According to r2SCAN+rVV10, one Hf atom on suspended single-layer 1T-ZrS2 with a closest-spaced pair of V_S, one per face (relaxed adsorption geometry) (remark: this method missed its lab check) has a vertical distance from the sheet midplane of 2.23 Å.
According to r2SCAN+rVV10, one Cr atom on free-standing graphene with a 555-777 divacancy (relaxed adsorption geometry) (remark: this method missed its lab check) has a vertical distance from the sheet midplane of 1.60 Å.
According to r2SCAN+rVV10, one Cd adatom on unsupported graphene with a four-atom hole (a C and its three first neighbours) whose 6 dangling bonds are each passivated by one H (relaxed adsorption geometry) (remark: this method missed its lab check) has a vertical distance from the sheet midplane of 3.27 Å.
According to rev-vdW-DF2, single Nb atom on free-standing ML 1H-NbS2 with one empty S column (at the first-order saddle point of the penetration path) has a vertical distance from the sheet midplane of 1.21 Å, a QB(Nb) of 0.74 e, a Hirshfeld-partitioned spin magnetization on Nb of 0.00 μB, a net magnetic moment (spin) of 0 μB, a minimum Nb–S separation of 2.38 Å and a shortest Nb–Nb interatomic distance of 2.71 Å.
At the r2SCAN+rVV10 level, one Xe atom on free-standing monolayer h-BN with a four-atom hole (one N and its three neighbours) whose 6 rim atoms are replaced by O (physisorbed configuration) shows a distance d from the membrane midplane of 2.72 Å, a distance to the centre of the defect measured parallel to the sheet of 0.01 Å, a Bader effective charge of Xe of 0.01 e, a minimum interatomic distance d_min between guest xenon and the sheet's oxygen of 3.74 Å, a largest atomic shift in the 2D host lattice of 0.05 Å and a net spin moment of 0.00 μB.
According to r2SCAN+rVV10, a lone rhodium (Rh) atom on free-standing monolayer h-BN with a six-atom vacancy cluster forming one ring (relaxed adsorption geometry) (remark: this method missed its lab check) has a vertical distance from the sheet midplane of 0.01 Å.
At the r2SCAN+rVV10 level, Ti adatom on freestanding h-BN (monolayer) with a four-atom pore, made by removing one N and its three neighbours, with each of the 6 rim atoms capped by a single H (relaxed adsorption geometry) (remark: this method missed its lab check) shows a vertical distance from the sheet midplane of 2.00 Å.
According to r2SCAN+rVV10, a single Ru adatom on freestanding graphene with one C vacancy, lattice expanded 2% in both in-plane directions (at the first-order saddle point of the penetration path) has a vertical distance from the sheet midplane of 0.00 Å, a QB(Ru) of 0.66 e, a minimum Ru–C separation of 1.77 Å and a deformation energy of the sheet of 1.25 eV.
According to r2SCAN+rVV10, one Ir atom on free-standing monolayer 1T-ZrS2 with two S vacancies, one in each face and as close as they can be (where it lands) (remark: this method missed its lab check) has a vertical distance from the sheet midplane of 1.52 Å.
At the r2SCAN+rVV10 level, one Au atom on free-standing pristine monolayer h-BN, at 2% biaxial tension (at the first-order saddle point of the penetration path) shows a vertical distance from the sheet midplane of 0.02 Å, a QB(Au) of 0.09 e, a Hirshfeld-partitioned spin magnetization on Au of 0.24 μB, a net magnetic moment (spin) of 1 μB, a minimum Au–N separation of 2.00 Å and a minimum Au–B separation of 2.02 Å.
According to rev-vdW-DF2, a single Ne atom interacting with a perfect free-standing monolayer of 1H-TaS2 (physisorbed configuration) has a distance d from the membrane midplane of 4.55 Å, a Bader effective charge of Ne of -0.01 e, a minimum interatomic distance d_min between guest neon and the sheet's sulfur of 3.53 Å, a largest atomic shift in the 2D host lattice of 0.01 Å and a net spin moment of 0.00 μB.
At the r2SCAN+rVV10 level, one Ir atom on free-standing pristine monolayer 1T-PtS2 (where it lands) (remark: this method missed its lab check) shows a vertical distance from the sheet midplane of 2.20 Å.